[rSCAN] Br3ClK2Pd (#38) (remark: doubtful: it includes the strain energy of another functional's geometry): enthalpy of mixing ΔH_mix from the P4/mmm end members K2PdBr4 and K2PdCl4 = 0.864 meV/atom
[GGA-PBE] ordered Ba0.5Sr0.5NbO3 (#123), neutral V_{Nb} defect, 30-atom supercell, elemental reference states: formation energy E_f = 2.35 eV
[GGA-PBE] Pt3Te2Se2S2 (P1) (remark: doubtful: it includes the strain energy of another functional's geometry): formation enthalpy = -0.30 eV/atom
[r²SCAN] ordered Hf0.75Zr0.125Ti0.125O2 (#38) (remark: doubtful: it includes the strain energy of another functional's geometry): enthalpy of mixing ΔH_mix from the I-42m end members Hf3TiO8 and Hf3ZrO8 = 12.26 meV/atom
[GGA-PBE] GeSi5(100) surface (#119), 5.8 Å film with H-terminated surfaces: E_vac − E_VBM = 4.73 eV
[GGA-PBEsol] ordered Ga1.5Al0.5NAs (#35), neutral N_{As} defect, supercell of 32 atoms: DOS near EF (about ±0.4 eV) = 0.106 states/eV per atom
[HSE06@PBE] ordered Sn0.5Ge0.5Se (#26), isolated sheet, 2 ML (remark: doubtful): EA = 3.73 eV
[GGA-PBEsol] BiLi2O6Sb (#146), neutral Sb_{i} defect, 40-atom supercell, elemental reference states: formation energy E_f = -2.28 eV
[GGA-PBEsol] ordered LaRu3Si1.5Ge0.5 (#187): density = 8.693 g/cm^3, mean distance to the closest neighbouring atom = 2.558 Å, a = 5.603 Å, unit-cell parameter c = 7.314 Å, mean bond length at the Ge site for 6-fold coordination = 2.472 Å, mean bond length at the Si site for 6-fold coordination = 2.431 Å
[PBE+D3(BJ)] rhombohedral bismuth selenide, isolated sheet, 2 ML: cleavage energy Ecl = 0.41 J m⁻²
[r2SCAN+D3(BJ)] cesium (Cs), (110) thin film, thickness ~8 Å, Cd replacing the outermost Cs atoms: DOS near EF (about ±0.2 eV) = 0.959 states/eV per atom
[r²SCAN] zinc-blende gallium nitride (#216), Se_{N} defect, substituted fraction x = 1/16: computed maximum gap around the Fermi energy = 1.648 eV, computed gap between the highest occupied and lowest unoccupied levels = 0.000 eV [experiment: undoped GaN (zincblende, F-43m): band gap = 3.23 eV (298 K)]